{"formula": "AlP (F-43m) at a substitutional S doping level of 7.6×10²⁰ cm⁻³ (P-site dopant fraction x = 3.12%)", "case": "periodic dopants in the neutral charge state, lattice vectors of the r2SCAN-relaxed undoped host, spin-orbit effects omitted", "xc": "TASK on r²SCAN geometries", "remark": "not checked against measurements", "band velocity relative to the undoped band's (corrected for the array's band folding, at the Fermi surface)": 1.01, "spectral weight kept by the unfolded band (at the Fermi surface) [%]": 93, "share of the band on S (at the Fermi surface) [%]": 2.9, "share of the band on the replaced atom before doping (at the Fermi surface) [%]": 1.6}
{"formula": "P6₃mc phase of ZnO with 1.39% of its zinc atoms replaced by tantalum (5.9×10²⁰ cm⁻³)", "case": "periodic impurity array (q = 0), undoped r2SCAN latt. params., site sym. 3m, w/o SOC", "xc": "LAK on r²SCAN geometries", "remark": "not checked against measurements; another form is close in energy, and other methods may prefer it", "band velocity relative to the undoped band's (corrected for the array's band folding, at the Fermi surface)": 0.89, "spectral weight kept by the unfolded band (at the Fermi surface) [%]": 76, "share of the band on Ta (at the Fermi surface) [%]": 0.9, "share of the band on the replaced atom before doping (at the Fermi surface) [%]": 0.7}
{"formula": "Si-doped AlAs (F-43m, 6.25% of Al sites substituted, 1.4×10²¹ cm⁻³)", "case": "periodic dopants in the neutral charge state, lattice vectors of the r2SCAN-relaxed undoped host, spin-orbit effects omitted", "xc": "r2SCAN meta-GGA", "remark": "not checked against measurements", "band velocity relative to the undoped band's (corrected for the array's band folding, at the Fermi surface)": 0.88, "spectral weight kept by the unfolded band (at the Fermi surface) [%]": 76, "share of the band on Si (at the Fermi surface) [%]": 15, "share of the band on the replaced atom before doping (at the Fermi surface) [%]": 4.0}
{"formula": "GaN (P63mc) at a doping level of 1.2×10²¹ cm⁻³ (2.78% substitution of N by As)", "case": "periodic dopants in the neutral charge state, lattice vectors of the r2SCAN-relaxed undoped host, spin-orbit effects omitted", "xc": "LAK on r²SCAN geometries", "remark": "not checked against measurements", "band velocity relative to the undoped band's (corrected for the array's band folding, conduction band, at the level that one electron per dopant would reach)": 0.99, "spectral weight kept by the unfolded band (conduction band, at the level that one electron per dopant would reach) [%]": 94, "share of the band on As (conduction band, at the level that one electron per dopant would reach) [%]": 0.7, "share of the band on the replaced atom before doping (conduction band, at the level that one electron per dopant would reach) [%]": 1.7}
{"formula": "cerium-doped TiO2 in the anatase (I41/amd) structure (Ce on 1.56% of Ti sites, 4.6×10²⁰ Ce atoms per cm³)", "case": "periodic dopants in the neutral charge state, lattice vectors of the r2SCAN-relaxed undoped host, spin-orbit effects omitted", "xc": "TASK on r²SCAN geometries", "remark": "not checked against measurements", "band velocity relative to the undoped band's (corrected for the array's band folding, conduction band, at the level that one electron per dopant would reach)": 0.90, "spectral weight kept by the unfolded band (conduction band, at the level that one electron per dopant would reach) [%]": 85, "share of the band on Ce (conduction band, at the level that one electron per dopant would reach) [%]": 9.1, "share of the band on the replaced atom before doping (conduction band, at the level that one electron per dopant would reach) [%]": 1.5}
{"formula": "Sn-doped AlP (F-43m, 6.25% of Al sites substituted, 1.5×10²¹ cm⁻³)", "case": "periodic dopants in the neutral charge state, lattice vectors of the r2SCAN-relaxed undoped host, spin-orbit effects omitted", "xc": "TASK on r²SCAN geometries", "remark": "not checked against measurements; the mass is rough, as the band is strongly mixed", "band velocity relative to the undoped band's (corrected for the array's band folding, at the Fermi surface)": 0.82}
{"formula": "Zn2SnO4 (P4122) with In on 6.25% of the Zn sites (1.5×10²¹ cm⁻³)", "case": "periodic array of neutral dopants, site beside 6 O, at the undoped r2SCAN lattice, site symmetry 2, no spin-orbit coupling", "xc": "TASK on r²SCAN geometries", "remark": "not checked against measurements; another form is close in energy, and other methods may prefer it", "band velocity relative to the undoped band's (corrected for the array's band folding, at the Fermi surface)": 1.01, "spectral weight kept by the unfolded band (at the Fermi surface) [%]": 99, "share of the band on In (at the Fermi surface) [%]": 2.8, "share of the band on the replaced atom before doping (at the Fermi surface) [%]": 0.9}
{"formula": "α-Ga2O3 (R-3c) with W at 6.25% of the Ga positions and a dopant density of 2.6 × 10²¹ /cm³", "case": "periodic dopants in the neutral charge state, lattice vectors of the r2SCAN-relaxed undoped host, spin-orbit effects omitted", "xc": "TASK on r²SCAN geometries", "remark": "not checked against measurements", "band velocity relative to the undoped band's (corrected for the array's band folding, conduction band, at the level that one electron per dopant would reach)": 0.97, "spectral weight kept by the unfolded band (conduction band, at the level that one electron per dopant would reach) [%]": 92, "share of the band on W (conduction band, at the level that one electron per dopant would reach) [%]": 3.3, "share of the band on the replaced atom before doping (conduction band, at the level that one electron per dopant would reach) [%]": 3.3}
{"formula": "MgZnO2 (Pmc2₁) with Nb replacing 3.12% of the Mg atoms, a dopant density of 6.6×10²⁰ cm⁻³", "case": "ordered alloy, neutral dopants in a periodic supercell, undoped r2SCAN lattice parameters, without SOC", "xc": "LAK on r²SCAN geometries", "remark": "not checked against measurements", "band velocity relative to the undoped band's (corrected for the array's band folding, at the Fermi surface)": 0.99, "spectral weight kept by the unfolded band (at the Fermi surface) [%]": 98, "share of the band on Nb (at the Fermi surface) [%]": 1.1, "share of the band on the replaced atom before doping (at the Fermi surface) [%]": 0.3}